{"compound": "Al2In2Mg7", "space_group": "C2/m", "method": "DFT-r2SCAN", "mean atoms-in-molecules (AIM) charge on Mg [e]": 1.21, "mean atoms-in-molecules (AIM) charge on In [e]": -2.52, "mean atoms-in-molecules (AIM) charge on Al [e]": -1.71}
{"compound": "KBaMnCl5", "space_group": "C2/c", "method": "r²SCAN+U+rVV10", "mean atoms-in-molecules (AIM) charge on K [e]": 0.88, "mean atoms-in-molecules (AIM) charge on Ba [e]": 1.62, "mean atoms-in-molecules (AIM) charge on Mn [e]": 1.42, "mean atoms-in-molecules (AIM) charge on Cl [e]": -0.78}
{"compound": "MnLa4Si3O13", "space_group": "P63", "method": "r²SCAN+U", "mean atoms-in-molecules (AIM) charge on La [e]": 2.22, "mean atoms-in-molecules (AIM) charge on Mn [e]": 1.59, "mean atoms-in-molecules (AIM) charge on Si [e]": 3.30, "mean atoms-in-molecules (AIM) charge on O [e]": -1.57}
{"compound": "CoLi8N3", "space_group": "C2/m", "method": "DFT-r2SCAN", "mean atoms-in-molecules (AIM) charge on Li [e]": 0.85, "mean atoms-in-molecules (AIM) charge on Co [e]": -0.05, "mean atoms-in-molecules (AIM) charge on N [e]": -2.25}
{"compound": "MgZrAuIn", "space_group": "Pmmm", "method": "DFT-r2SCAN", "mean atoms-in-molecules (AIM) charge on Mg [e]": 1.53, "mean atoms-in-molecules (AIM) charge on Zr [e]": 1.30, "mean atoms-in-molecules (AIM) charge on Au [e]": -1.88, "mean atoms-in-molecules (AIM) charge on In [e]": -0.94}
{"compound": "Ga5Rh2Sc5", "space_group": "Immm", "method": "DFT-r2SCAN", "mean atoms-in-molecules (AIM) charge on Sc [e]": 1.46, "mean atoms-in-molecules (AIM) charge on Rh [e]": -1.57, "mean atoms-in-molecules (AIM) charge on Ga [e]": -0.83}
{"compound": "silver hexafluoroantimonate", "space_group": "P42/mcm", "method": "DFT-r2SCAN", "mean atoms-in-molecules (AIM) charge on Ag [e]": 0.90, "mean atoms-in-molecules (AIM) charge on Sb [e]": 3.40, "mean atoms-in-molecules (AIM) charge on F [e]": -0.72}
{"compound": "V2MgCu2O8", "space_group": "P21/c", "method": "r²SCAN+U", "mean atoms-in-molecules (AIM) charge on Cu [e]": 1.28, "mean atoms-in-molecules (AIM) charge on Mg [e]": 1.77, "mean atoms-in-molecules (AIM) charge on V [e]": 2.30, "mean atoms-in-molecules (AIM) charge on O [e]": -1.12}